Simulation summary

compound & system & method & Sb-N distance (bond that the reaction breaks) [Å] & Sb-N Mayer bond order (bond that the reaction breaks) & H-O distance (bond that the reaction breaks) [Å] & H-O Mayer bond order (bond that the reaction breaks) & Sb-O distance (bond that the reaction forms) [Å] & Sb-O Mayer bond order (bond that the reaction forms) \\
\hline
product complex of the gas-phase protonolysis Sb(N(CH$_3$)$_2$)3 + HCOOH → Sb(N(CH$_3$)$_2$)2(HCOO) + HN(CH$_3$)$_2$ & singlet & ωB97X-D3(BJ) & 2.69 & 0.16 & 2.73 & 0.00 & 2.09 & 0.72 \\